Computed values

Calculations on rutile MgF<sub>2</sub> (space group P4<sub>2</sub>/mnm) with derived from diffusion Monte Carlo on cohesion (with LDA's fixed nodes) and from the RPA on formation and cohesion (on r2SCAN's orbitals) yield a RPA underbinding in the cohesive energy of 0.20 eV/atom.
With derived from diffusion Monte Carlo on cohesion (with LDA's fixed nodes) and from the RPA on formation and cohesion (on r2SCAN's orbitals), we obtain for Mg3(BO3)2 (space group Pnnm) a RPA underbinding in the cohesive energy of 0.26 eV/atom.
With derived from diffusion Monte Carlo on cohesion (with LDA's fixed nodes) and from the RPA on formation and cohesion (on r2SCAN's orbitals), we obtain for rock-salt MgSe (space group Fm-3m) a RPA underbinding in the cohesive energy of 0.14 eV/atom.
Calculations on SiBAsO<sub>6</sub> (space group P1) with derived from diffusion Monte Carlo on cohesion (with LDA's fixed nodes) and from the RPA on formation and cohesion (on r2SCAN's orbitals) yield a RPA underbinding in the cohesive energy of 0.34 eV/atom.